We ran r2SCAN on HeSc7As7 (space group R3) (no spin) and found that its volume is 19.7 Å³/atom.
When ThTe2 (thorium ditelluride) (space group P-3m1) is calculated with r2SCAN+D4, the bulk modulus is 19 GPa.
When Cs2CuAl4Si2 (space group I4/mmm) is calculated with r2SCAN+rVV10, the mean surface energy of the equilibrium shape is 0.24 J/m², the share of the equilibrium shape on its main form of face is 75 %, the flatness of the equilibrium shape is 5.57, the elongation of the equilibrium shape is 1, the sphericity of the equilibrium shape is 0.58 and the formation energy of a 5 nm particle is -0.074 eV per atom.
We ran r2SCAN+D4 on NbTeSeBr2 (space group P-1) and found that its volume is 28.7 Å³/atom.